{"formula": "an O vacancy near the interface of SiO2 on the polar faces of 4H-SiC (model 3)", "case": "0.8 Å into the amorphous SiO2 from interface 1, the Si face, (0001), of 4H-SiC against SiO2", "xc": "DFT-HSE06", "remark": "one site in one model; a metastable level; this method missed its lab check", "trap energy ET − EV for the +2/+1 transition, with EV of 4H-SiC [eV]": 0.64}